Calculated properties

HSE06 gives a C atom (bonded to 4 Si at 1.85 to 1.91 Å; 3.1 Å from the defect's centre; 6.8 Å into the 4H-SiC from the other interface) at Si on C's site (charge +1; spin moment 1 μB; 6.9 Å into the 4H-SiC from the interface) in a stack of SiO2-covered 4H-SiC(11-20) (remark: one small model of the interface) an intrinsic-atomic-orbital (IAO) charge of C (ground state) of -1.02 e.